| Compound | Symmetry | Functional | Result |
|---|---|---|---|
| SrMo2O4(PO4)2 | P21/c, No. 14 | r2SCAN | shortest P–O distance 1.52 angstrom; shortest Mo–O distance 1.71 angstrom; shortest Sr–O distance 2.56 angstrom |
| Rb4ZnH6 | Cm | r2SCAN | shortest Zn–H distance 1.65 angstrom; shortest Rb–H distance 2.68 angstrom |
| Rb3CuCd2Cl9 | C2/m, No. 12 | r2SCAN+U+rVV10 | shortest Cu–Cl distance 2.32 angstrom; shortest Cd–Cl distance 2.50 angstrom; shortest Rb–Cl distance 3.27 angstrom |
| CsAuP | Cmce, No. 64 | r2SCAN+rVV10 | minimum P–P interatomic distance 2.25 angstrom; shortest Au–P distance 2.38 angstrom; shortest Cs–P distance 3.47 angstrom |
| Sr3LaIr8 | R3m | r2SCAN | minimum Ir–Ir interatomic distance 2.71 angstrom; shortest Sr–Ir distance 3.17 angstrom; shortest La–Ir distance 3.18 angstrom |
| Sr5Mg4 | C2/m, No. 12 | r2SCAN | minimum Mg–Mg interatomic distance 3.02 angstrom; shortest Sr–Mg distance 3.55 angstrom |
| Mn3Pd2Au4 | P-1, No. 2 | r2SCAN | shortest Mn–Pd distance 2.71 angstrom; shortest Mn–Au distance 2.76 angstrom; shortest Pd–Au distance 2.76 angstrom |
| Ti3Cu2Zn3 | Immm, No. 71 | r2SCAN | shortest Cu–Zn distance 2.52 angstrom; shortest Ti–Cu distance 2.60 angstrom; shortest Ti–Zn distance 2.76 angstrom; minimum Ti–Ti interatomic distance 2.80 angstrom |
| ordered Sr1.5Ca3.5Ag2 | C2/m, No. 12 | r2SCAN | shortest Ca–Ag distance 3.08 angstrom; shortest Sr–Ag distance 3.33 angstrom |
| LaMgRuIn3 | Pmma | r2SCAN | shortest La–Ru distance 2.60 angstrom; shortest Mg–Ru distance 2.69 angstrom; shortest Ru–In distance 2.85 angstrom |
| Ba2Sb2Te | I4/mmm, No. 139 | r2SCAN+rVV10 | minimum Sb–Sb interatomic distance 3.11 angstrom; shortest Ba–Sb distance 3.56 angstrom; shortest Ba–Te distance 3.65 angstrom |
| CaAu2GaGe | P4/nmm, No. 129 | r2SCAN | shortest Au–Ge distance 2.49 angstrom; shortest Au–Ga distance 2.60 angstrom; shortest Ca–Ge distance 3.27 angstrom |
| Pd15P2 | R-3, No. 148 | r2SCAN | shortest Pd–P distance 2.25 angstrom; minimum Pd–Pd interatomic distance 2.67 angstrom |
| GdMo5O8 | P21/c, No. 14 | r2SCAN+U | shortest Mo–O distance 2.04 angstrom; shortest Gd–O distance 2.31 angstrom |
| Ti3VIr2 | P-3m1, No. 164 | r2SCAN | shortest Ti–Ir distance 2.62 angstrom; shortest Ti–V distance 2.66 angstrom |
| NbMnRu2 | P4/mmm, No. 123 | r2SCAN | shortest Mn–Ru distance 2.67 angstrom; shortest Nb–Ru distance 2.67 angstrom |